Calculated properties

At the r2SCAN meta-GGA level, Zn2Ge2AsP3 in C2 (at 4.5 GPa) shows a lattice parameter a of 11.95 Å, a b of 5.400 Å, a c-axis length of 5.420 Å, a volumetric mass density of 4.722 g/cc, a mean nearest-neighbour distance of 2.315 Å and a minimum first-shell coordination distance d_min of As of 2.385 Å.